Calculated properties

Task: estimate the DFT-r2SCAN result for a Ga atom (bonded to 4 O and 1 H; to 4 O without the defect; 1.86 Å from the defect) at an O vacancy holding one H (charge +1; as H on metal; the missing O was bonded to 1 Ga and 2 Zn; nearest metals Zn at 1.9 Å, Zn at 2.1 Å, Ga at 2.1 Å, Zn at 2.8 Å and In at 3.3 Å) in amorphous InGaZnO4 (remark: not checked against measurements; a learned potential made the glass; includes a lasting rearrangement of the glass; without the cell's charged background, about 0.2 eV higher per unit of positive charge; with the core hole its sign may differ).
Answer: initial-state Ga 1s binding-energy shift (relative to its element's mean in the defect-free film) 0.20 eV and initial-state Ga 1s binding-energy shift (relative to the same atom without the defect) 0.34 eV

Q: What does r2SCAN + SOC + Boltzmann transport with a constant mean free path give for Cu₂YSi₂ [I4/mmm] (r2SCAN lattice parameters and atomic positions) (remark: the same calculation in r2SCAN missed its lab check)?
A: The apparent carrier density from the size of the mean Hall coefficient at 295 K is 1.89 ×10²² cm⁻³ and the Hall mobility at 295 K per nm of mean free path is 2.06 cm²/(V s).

Q: What does r2SCAN on HSE06 geometries give for the O vacancy in HfSiO₄ [I4₁/amd] (charge +1, spin 1/2, about Cs symmetry, nucleus: O with 1 Si at 1.63 Å and 2 Hf at 2.14 to 2.22 Å, 3.47 Å from the atom with the most spin, mean of 2 alike) (remark: this charge is never the stable one; in a test radical the isotropic part was over 25% off the all-electron value)?
A: The isotropic ¹⁷O hyperfine coupling a is -7.26 MHz and the axial ¹⁷O hyperfine coupling b (A∥ = a + 2b) is -2.91 MHz.

Task: estimate the r2SCAN+rVV10 result for SiH(NMe2)3 adsorbed on α-cristobalite SiO2(101) with 4.9 single silanols per nm² (molecular adsorption, coverage 0.61 nm⁻²).
Answer: shortest hydrogen bond (O-H···N, from the surface's H to the acceptor) 1.62 Å, largest change in Si-N bond length on adsorption 0.055 Å, largest change in C-N bond length on adsorption 0.022 Å and largest change in C-H bond length on adsorption -0.010 Å

Q: What does ωB97M-V/SMD//B3LYP-D4 give for transition state 1 of the aqueous reaction in which water, aided by H₃PO₄, splits the Si–N bond of the Si nitride model cluster Si(NH₂)₂(OH)-N(SiH₃)₂ (3 further explicit waters, etchant at 1 mol/L, associative path; at this point: Si-O forms)?
A: The Si-N Wiberg bond order (bond to the leaving group) is 0.76, the intrinsic atomic orbital charge on the central Si is 1.79 e, the intrinsic atomic orbital charge on the leaving N is -1.33 e and the Si-O Wiberg bond order (forming bond) is 0.12.

Q: What does r2SCAN ΔSCF on r2SCAN+rVV10 geometries give for a surface Zn atom (bonded to O, and to 2 N of the adsorbate; 1.5 Å above the adsorbate-free surface's top heavy atom) beside the adsorbed product of the step Hf(NMe2)3* → Hf(NMe2)2* + NMe2* (earlier: Hf(NMe2)4 dissociates at its bond to NMe2) on clean wurtzite ZnO(101̄0) (surface coverage 0.75 nm⁻²) (remark: its lab check passed, but had no case like this; its calibration, in a metal, may not carry over; the product may have lower forms)?
A: The core-level Zn 2p3/2 binding energy (from the vacuum level of the adsorbate-free surface, calibrated to one measured line) is 1027.51 eV.

Q: What does ωB97M-V//ωB97X-D3(BJ) give for the gas-phase dissociation GaMe2(tBu)⁻ → GaMe2⁻ + tBu (remark: not checked against measurements; the ion is at best metastable)?
A: The dissociation energy at 0 K is 1.74 eV.

Task: estimate the DFT-PBEsol result for Ir cluster with 3 atoms on W(110) (no reaction with the surface) (remark: the same calculation in r2SCAN+rVV10 missed its lab check).
Answer: energy of the heaped or upright form less the flat-lying form 2.94 eV

Task: estimate the optB88-vdW//rev-vdW-DF2 result for BN(C(CH₃)(NCH₃))(CH₃)* on Co(0001) (remark: the same calculation in rev-vdW-DF2 missed its lab check).
Answer: formation energy (against BH3(g), NH3(g), CH4(g) and H2(g)) 1.53 eV

Task: estimate the r2SCAN+rVV10 result for the etch step (*Si)GeI3 + HCl(g) → *SiH + GeI3Cl(g) (HCl breaking the last Ge-Si back bond) on Si(111) with a full layer of H, one on each top Si atom (1.15 nm² surface cell) (remark: not checked against measurements).
Answer: adsorption energy before reaction (negative if bound) -0.24 eV, reaction energy (from the separated reactants to the separated products) 0.08 eV, reaction energy (from the separated reactants to the adsorbed products, before desorption) -0.18 eV and desorption energy of the gaseous product 0.25 eV

Task: estimate the B2GP-PLYP-D3(BJ)//ωB97X-D3(BJ) result for the gas-phase bond fission of SiHBr₃ yielding SiBr₃ + H (remark: not checked against measurements).
Answer: bond dissociation energy at 0 K 3.62 eV

Task: estimate the r2SCAN on r2SCAN+rVV10 geometries result for a slab model of the orthorhombic Pca21 ZrO₂ (011) surface (free-standing, 8 cation layers) (bare slab, polar direction along c, face labels follow the polarization of the bulk-truncated structure) (remark: not checked against measurements).
Answer: energy of the crystal that it was cut from relative to the bulk monoclinic (P21/c) phase 50.0 meV per cation

Task: estimate the DFT-HSE06 result for Ti adsorbed on free-standing monolayer 1T-ZrS₂ (remark: not checked against measurements).
Answer: binding energy of the free neutral atom to the sheet (positive if bound) 3.99 eV

Task: estimate the HISS result for O_i in a-In-Ga-Zn-O (In:Ga:Zn = 1:1:2) (site forming a peroxide in charge state 0, one O bonded to Ga (1.93 Å) and In (2.19 Å), the other to In (2.07 Å) and Zn (2.20 Å)) (remark: a learned potential made the glass; not checked against measurements, and a related check on crystals missed; one site in one model).
Answer: transition level below conduction band (0/-2) 1.37 eV and transition level above valence band (0/-2) 2.06 eV

Q: What does DFT-r2SCAN give for SnCuLu [P6₃mc] (r2SCAN lattice parameters and atomic positions)?
A: The ballistic conductance per area (across the (0001) plane) is 0.0859 ×10¹⁵ S/m², the ballistic conductance per area (across the (10-10) plane) is 0.146 ×10¹⁵ S/m², the ballistic conductance per area (across the (11-20) plane) is 0.150 ×10¹⁵ S/m² and the ballistic conductance per area (across the (10-11) plane) is 0.136 ×10¹⁵ S/m².

Task: estimate the HSE06+rVV10 on r2SCAN+rVV10 geometries result for one Mo atom on a free-standing pristine ZrS₂ monolayer with the octahedral 1T structure (remark: the same calculation in r2SCAN+rVV10 missed its lab check; may not be converged).
Answer: binding energy (at its deepest site, against the free atom, positive if bound) 3.51 eV and energy relative to the free atom (at the transition state for passing through) -0.84 eV

Q: What does PBEsol on rescaled r2SCAN geometries give for Cl bound to the N vacancy in Ta₂N [P3̄1m] (minimum-energy site among the crystallographically distinct N positions) (remark: not checked against measurements; the lowest interstitial has a host atom off its site, which may take a high barrier to reach)?
A: The log10 of the vacancies per host atom needed to trap half of the Cl (100 °C) is -32.6, the log10 of the vacancies per host atom needed to trap half of the Cl (400 °C) is -18.2 and the log10 of the vacancies per host atom needed to trap half of the Cl (800 °C) is -11.5.

Task: estimate the r2SCAN+rVV10//rev-vdW-DF2 result for MoCl adsorbed on Mo(110) with an O precoverage of 10.7 nm⁻² (surface cell area 1.12 nm²) (remark: the same calculation in rev-vdW-DF2 missed its lab check on clean surfaces; the layer rearranges into a higher form than its reference, and a lower one may exist; the layer has a lower arrangement that the search missed).
Answer: formation energy (against Mo(s), HCl(g) and H2(g)) -0.13 eV and change in adsorption energy from the clean surface (positive if weaker) 0.68 eV

Task: estimate the DFT-r2SCAN result for an O atom (bonded to 2 Ga and 1 Zn; 2.44 Å from the defect) at interstitial H (charge +1; as a hydroxyl; nearest metals Ga at 2.4 Å, Zn at 2.5 Å, Zn at 2.8 Å, Zn at 2.9 Å and Zn at 2.9 Å) in amorphous In-Ga-Zn oxide (In:Ga:Zn = 1:3:2) (remark: such values missed their lab check; a learned potential made the glass).
Answer: quadrupole coupling C_Q of ¹⁷O 5.28 MHz and field-gradient asymmetry η 0.18

Task: estimate the r2SCAN+rVV10//rev-vdW-DF2 result for the reaction Ti(N(CH3)2)2Cl2* → Ti(N(CH3)2)2Cl* + Cl* on N/Ti-terminated TiN(100) (remark: this method puts whole depositions too far uphill).
Answer: reaction energy (each species adsorbed separately) 0.99 eV

Task: estimate the HSE06-D3(BJ)//r2SCAN+rVV10 result for the etch step (*Ge)2(*SiH)GeH + HF(g) → (*Ge)2(*SiH)GeF + H2(g) (HF replacing H) on Si₀.₅Ge₀.₅(100)-(2×1) with one H per dimer atom (1.22 nm² surface cell) (remark: not checked against measurements; one random arrangement of the alloy).
Answer: adsorption energy before reaction (negative if bound) -0.19 eV, reaction energy (from the separated reactants to the separated products) -0.21 eV, reaction energy (from the separated reactants to the adsorbed products, before desorption) -0.29 eV and desorption energy of the gaseous product 0.08 eV

Task: estimate the PBE0-D3(BJ)/SMD//B3LYP-D4 with 12 explicit outer waters result for the aqueous equilibrium [HfF(OH)3(H2O)3] ⇌ [HfF(OH)4(H2O)2]⁻ + H⁺ (remark: the same calculation in ωB97M-V/SMD missed its lab check; the method's mean absolute error on like measurements is 2.2 log units).
Answer: pKa at 25 °C 7.8

Q: What does a collision-limit estimate on ωB97M(2)//PBE0-D3(BJ) give for the gas-phase reaction MoPhCl5 → MoCl5 + Ph (remark: not checked against measurements)?
A: The log10 of an upper bound on the high-pressure rate constant in s⁻¹ (200 °C) is 8.4, the log10 of an upper bound on the high-pressure rate constant in s⁻¹ (300 °C) is 10.2 and the log10 of an upper bound on the high-pressure rate constant in s⁻¹ (400 °C) is 11.5.

Task: estimate the PBEsol ΔSCF on r2SCAN+rVV10 geometries result for a Cl atom (bonded to 3 Ru of the surface; one of 2 alike) of reacted SiCl4 (split into Cl2Si (on O and Ru) and 2 × Cl (on Ru)) on Ru(0001) with a quarter monolayer of atomic oxygen adsorbed at hcp hollows in a (2×2) arrangement (surface coverage 0.99 nm⁻²) (remark: its lab check passed, but had no case like this; other products may be lower).
Answer: core-level Cl 2p3/2 binding energy (from the Fermi level, calibrated to one measured line) 198.59 eV

Q: What does ωB97M-V//ωB97X-D3(BJ) give for the gas-phase dissociative electron attachment e⁻ + GeCl2(PH3) → GeCl(PH3) + Cl⁻ (remark: not checked against measurements)?
A: The thermochemical threshold energy at 0 K is 0.36 eV.

Task: estimate the RPBE//PBE0-D3(BJ) result for the gas-phase reaction Al(CH3)2Cp → Al(CH3)2 + Cp (remark: not checked against measurements).
Answer: reaction enthalpy at 298 K 272.4 kJ/mol

Q: What does LAK ΔSCF on r2SCAN geometries give for an O atom (of a hydroxyl; neighbours Ga at 1.98 Å (which has 5 O), Ga at 2.04 Å (5 O), In at 2.44 Å (5 O); H at 1.001 Å; 1.0 Å from the defect) at interstitial H (charge -1; as a hydroxyl; nearest metals Ga at 2.4 Å, Ga at 2.5 Å, Ga at 2.5 Å, Ga at 2.8 Å and In at 2.9 Å) in amorphous In-Ga oxide (In:Ga = 1:1) (remark: a learned potential made the glass; it may ionize in a larger cell; metals trap two of the electrons, and in HSE06 such forms are almost never as stable as charge +1; includes a lasting rearrangement of the glass; without the cell's charged background, about 0.2 eV higher per unit of positive charge)?
A: The core-level O 1s binding-energy shift (relative to its element's mean in the defect-free film) is 0.94 eV.

Q: What does r2SCAN ΔSCF give for the nearest metal to an H on metal at an O vacancy holding one H (charge -1; with two electrons trapped on metals) in amorphous In-Ga-Zn oxide (In:Ga:Zn = 4:1:1) (remark: not checked against measurements; a learned potential made the glass; without the cell's charged background, about 0.2 eV higher per unit of positive charge; most sites may ionize in a larger cell; some sites include a lasting rearrangement of the glass; most sites are probably less stable than at charge +1)?
A: The core-level In 3d binding-energy shift (relative to its element's mean in the defect-free film, mean over 4 sites where that is In) is 0.02 eV, the core-level In 3d binding-energy shift (relative to its element's mean in the defect-free film, lowest of 4 sites where that is In) is -0.24 eV and the core-level In 3d binding-energy shift (relative to its element's mean in the defect-free film, highest of 4 sites where that is In) is 0.21 eV.

Task: estimate the DFT-r2SCAN result for the Si vacancy neighboring a H interstitial defect in sinoite (Si₂N₂O) (ground-state structure at each charge state q) (remark: not checked against measurements).
Answer: relaxation volume (charge -2, Fermi level at the valence band top) 8.0 Å³ and relaxation volume (charge -2, Fermi level at the conduction band bottom) -13.3 Å³

Q: What does ωB97X-D3(BJ) give for the gas-phase reaction HfCl4 + cyclo[CH2SiH2CH2SiH2] → Hf(CH2SiH2CH2SiH2Cl)Cl3 (second reactant: a molecular model of a carbosilane ring of two Si; surface modeled: a low-k organosilicate) (remark: the new group bends back onto the metal, which a surface may not allow; the bond is only partly broken in the product)?
A: The Hf-Cl distance (broken bond, in the product) is 2.78 Å, the Hf-Cl Mayer bond order (broken bond, in the product) is 0.32, the Hf-C distance (new bond in the product) is 2.19 Å, the Hf-C Mayer bond order (new bond in the product) is 1.02, the Si-Cl distance (new bond in the product) is 2.12 Å and the Si-Cl Mayer bond order (new bond in the product) is 0.91.

Q: What does rev-vdW-DF2 give for the reaction TaI5* + AlH3* → AlH3I* + TaI4* on Al-terminated Al3Ta(110) (remark: further bonds break past the saddle)?
A: The Ta-I distance in the transition state (breaking bond) is 3.45 Å, the I-Al distance in the transition state (forming bond) is 3.12 Å, the magnitude of the transition state's imaginary frequency (rigid slab) is 59 cm-1, the net Bader charge on the adsorbate in the transition state is -2.65 e and the zero-point correction to the forward barrier is -0.05 eV.

Task: estimate the DD-RSH-CAM result for As on O's site in wurtzite BeO [P63mc] (remark: a further charge may be stable; this method missed its lab check).
Answer: highest stable charge 5 e and lowest stable charge -1 e